tetragonal Sr₅MgIn₄ (#123) by DFT-r2SCAN => density of states at the Fermi energy 0.57 per eV per atom